Calculated properties

compound & system & theory & remark & wall energy [mJ/m²] & Peierls energy barrier for one-step translation of the whole domain wall [mJ/m²] \\
\hline
180° domain wall on the (31$\bar{4}$0) plane in wurtzite ZnSe & an IDB* with a kink every 3½ cells, whose step moves those kinks & HSE06 on r2SCAN+rVV10 geometries & not checked against measurements & 137.5 & 57.2 \\